Calculated properties

Calculations on HfSn2GeO8 (space group Immm, no. 71) with GGA-PBEsol yield an enthalpy of formation of -2.13 eV atom⁻¹.
Calculations on MgRhZn (space group Amm2) with r²SCAN yield a lowest Γ-point phonon frequency excluding acoustic modes (imaginary reported as negative) of 77.67 1/cm.
With HSE, we obtain for Ag2GaBO4 (space group I-4, no. 82) a theoretical band gap of 2.07 eV.
Calculations on Ga3BN4 (space group P-43m) with PBEsol+D4 yield a volume of 9.6 A^3/atom.